DFT-r2SCAN run on SnTi3C2Se2 [P3m1, trigonal], at 2 gigapascals finished: lattice constant a = 3.301 Å, lattice constant c = 12.93 Å, density = 6.047 g/cm³, mean distance to the nearest neighbour = 2.310 Å, shortest distance from Sn to its first shell of neighbours = 2.487 Å, longest distance from Sn to its first shell of neighbours = 2.487 Å